[r2SCAN+rVV10] Fr4PtO4 (space group I4/m, no. 87): average QTAIM charge of Fr = 0.83 e, average QTAIM charge of Pt = 1.15 e, average QTAIM charge of O = -1.12 e
[r2SCAN+rVV10] Ag2CdI4 (space group I-42m): average QTAIM charge of Ag = 0.33 e, average QTAIM charge of Cd = 0.82 e, average QTAIM charge of I = -0.37 e
[r2SCAN] NiCu5 (space group Cm, no. 8): average QTAIM charge of Ni = -0.08 e, average QTAIM charge of Cu = 0.02 e
[r2SCAN+rVV10] TlReOBr4 (space group C2/m): average QTAIM charge of Tl = 0.69 e, average QTAIM charge of Re = 1.98 e, average QTAIM charge of O = -1.00 e, average QTAIM charge of Br = -0.42 e
[r2SCAN] B19 VPt (space group Pmma, no. 51): average QTAIM charge of V = 1.18 e, average QTAIM charge of Pt = -1.18 e
[r2SCAN] Mg5Pd4Au (space group P4/mmm, no. 123): average QTAIM charge of Mg = 1.59 e, average QTAIM charge of Pd = -1.60 e, average QTAIM charge of Au = -1.53 e
[r2SCAN] Sc2PdGa (space group Fm-3m, no. 225): average QTAIM charge of Sc = 1.54 e, average QTAIM charge of Pd = -1.73 e, average QTAIM charge of Ga = -1.35 e
[r2SCAN+rVV10] Y6IrTe2 (space group P-62m, no. 189): average QTAIM charge of Y = 1.17 e, average QTAIM charge of Ir = -3.28 e, average QTAIM charge of Te = -1.86 e